Computed values

With ωB97M-V without VV10//ωB97X-D3(BJ), we obtain for gaseous GeF2Br2 (name: dibromodifluorogermane) (remark: not checked against measurements) an isotropic static electronic polarizability of 10.5 Å3. With RPBE//r²SCAN+rVV10, we obtain for the etch step (*C)3Si(OH) + HBr(g) → (*C)3SiBr + H2O(g) (HBr replacing OH) on (0001) face of 4H-SiC with every outermost silicon atom terminated by a single OH (A_cell = 0.98 nm²) (remark: r2SCAN+rVV10 missed its lab check on barriers; a higher saddle may lie on the way; on the hexagonally stacked one of this polytype's two terraces; the saddle covers only a later part of the step; the saddle covers only part of the step; the saddle may be that of another motion) a transition-state energy relative to the adsorbed products of 1.72 eV.